an extra O atom in amorphous TiSi, in one cell, at the most stable site, with nearby atoms Ti 1.92, Ti 1.97, Ti 2.04, Ti 2.05 Å away by r²SCAN (remark: a most stable site has a host atom moved to another place, and a lower one may have been missed; a learned potential made the glass) => vibrational frequency of O in the fixed host (lowest of three modes) 340 cm⁻¹, vibrational frequency of O in the fixed host (middle of three modes) 384 cm⁻¹, vibrational frequency of O in the fixed host (highest of three modes) 594 cm⁻¹